Simulation summary

| formula | symmetry | method | CBM effective mass [m0] |
|---|---|---|---|
| CsKYb2Bi2 | P4mm | r2SCAN+rVV10 | 0.57 |
| Ba2 O7 Sb2 | Imma | r²SCAN | 0.35 |